Computed values

alpha-tin, point defect Rh_Sn, 1 in 32 by SOGGA => substitution energy 1.10 eV
Sn2GeS3, isolated sheet by MACE-MPA-0 (machine-learned potential) => E_mix (reference: GeS and SnS sheets of the same type) -0.071 meV per atom
rhombohedral BaNi4O8 in R-3m, point defect Sn_Ni (site 1 of 2), 1 in 8 by PBEsol => net spin magnetization integrated over the cell 3.989 μB, maximum site-projected spin moment 0.702 μB
CrMnSe4, sheet by HSE06 => maximum site-projected spin moment 3.626 μB
triclinic Ag4Al3GaSe8 in P1 by r2SCANh => calculated bandgap energy 2.22 eV
Sc2InSe in R-3m by PBEsol => heat of formation -1.05 eV/atom
(11-20)-oriented trigonal TlMnAsI6 surface in P312, 7.3 Å film by HSE06 => calculated bandgap energy 2.90 eV
triclinic Hf3CN2 in P-1, point defect N_C (q = 0), 24-atom cell by r2SCAN => density of states within about 0.4 eV of the Fermi energy 0.258 states/eV per atom